Calculated properties

compound; space group; functional; lowest Γ-point phonon frequency excluding acoustic modes (imaginary reported as negative) [cm-1]
RuPd4PtSi3; Amm2, #38; r2SCAN meta-GGA; 65.89
LaTi2B2; I4/mmm; MACE-MPA-0 (machine-learned potential); 62.51